Calculated properties

1. Ag3NpI2Cl6 (C2/m, monoclinic): r²SCAN+rVV10 μ_Np 2.84 μ_B, μ_I -0.11 μ_B
2. YTh2P3 (Immm): r²SCAN ρλ along the worst axis 15.5 ×10⁻¹⁶ Ω m²
3. Na3AmI6 (C2, monoclinic): r²SCAN+rVV10 mean Na Bader volume 10.0 Å3, mean Am Bader volume 22.3 Å3, mean I Bader volume 53.9 Å3
4. Ti4VRu3 (Pmmm, orthorhombic): r²SCAN maximum local spin magnetic moment μ_spin within a sphere 1.90 μ_B
5. Ta2VRh9 (P4/mmm, tetragonal): r²SCAN V_zz(Ta) -0.51 ×10²¹ V/m², tantalum electric field gradient (EFG) asymmetry parameter 0.00, magnitude of the Ta quadrupole coupling constant 39.2 MHz, highest Ta NQR frequency 8.40 MHz, V_zz(V) 0.18 ×10²¹ V/m², vanadium electric field gradient (EFG) asymmetry parameter 0.00
6. YNp2O6 (P-3m1, trigonal): HSE calculated E_g 0.51 eV
7. pyrochlore terbium ruthenate, ruthenium-99 Mössbauer spectra: r²SCAN Ru isomer shift relative to Ru metal -0.26 mm/s, eQV_zz(Ru) -1.23 mm/s, V_zz(Ru) -15.9 ×10²¹ V/m², ruthenium electric field gradient (EFG) asymmetry parameter 0.04
8. Sr2AuIn3 (Cm, monoclinic): r²SCAN stiffness matrix element C46 7.2 GPa
9. Ba3Pd4Ag2 (C2/m, monoclinic): r²SCAN optical absorption per unit volume of a small spherical particle in water between 400 and 700 nm 19 μm²/μm³, optical absorption per unit volume of a small spherical particle in water between 700 and 1350 nm 8.1 μm²/μm³
10. YNiPb (Pnma, orthorhombic): r²SCAN PDOS(E_F) of yttrium 4d orbitals per eV per atom of Y 0.52, PDOS(E_F) of nickel 3d orbitals per eV per atom of Ni 0.49, PDOS(E_F) of lead 6s orbitals per eV per atom of Pb 0.018, PDOS(E_F) of lead 6p orbitals per eV per atom of Pb 0.36
11. TiNi5P (P4/mmm): r²SCAN mean atomic volume 11.6 Å3/atom
12. VCo3Zn2 (Cmmm, orthorhombic): r²SCAN plasma energy 3.04 eV, root-mean-square Fermi velocity 3.42 ×10⁵ m/s, product of electrical resistivity ρ and carrier mean free path λ 19.4 ×10⁻¹⁶ Ω m², lowest plasma frequency ω_p 1.62 eV, largest principal plasma frequency 3.86 eV, resistivity scaling figure of merit ρλ for the best axis 12.5 ×10⁻¹⁶ Ω m²
13. YRh4B4 (P42/n): r²SCAN CIELAB lightness L* 76, a* (CIELAB colour) 1, CIELAB b* 3, chroma C* 3
14. Nb2VRu3 (P4/mmm, tetragonal): r²SCAN optical absorption per unit volume of a small spherical particle in water between 400 and 700 nm 7.3 μm²/μm³, optical absorption per unit volume of a small spherical particle in water between 700 and 1350 nm 3.8 μm²/μm³
15. Ca5MgAg4 (P4/mmm, tetragonal): r²SCAN spectral width of the indefinite-permittivity range 0.00 eV, average interband ε₂ between 800 and 2500 nm 7.9
16. CsGaUI6 (P-31c, trigonal): r²SCAN+U mean net atomic charge of Cs from Bader analysis 0.86 e, mean net atomic charge of Ga from Bader analysis 0.60 e, mean net atomic charge of U from Bader analysis 2.04 e, mean net atomic charge of I from Bader analysis -0.58 e